DFT results

Task: estimate the PET-OMat-S (machine-learned potential) result for a sheet of B8C4Te3Se (remark: doubtful: the cell and its end members may not have kept one structure).
Answer: energy of mixing from B2CTe and B2CSe as such sheets -4.744 meV/atom